First-principles data

At the HSE06+D3(BJ) level, HfPtTe4 [P2/m] shows a calculated band gap of 0.00 eV.

According to WC, Sn3Se2Te [P2/m] (using the Ge3Se2Te cell parameters) has a calculated band gap of 0.00 eV.